Simulation summary

Calculations on Sr₂Zr₃O₈ (C2/m, monoclinic) with r²SCAN yield a Sr RMS displacement per axis at 298 K of 0.081 Å, a Zr RMS displacement per axis at 298 K of 0.071 Å and an O RMS displacement per axis at 298 K of 0.084 Å.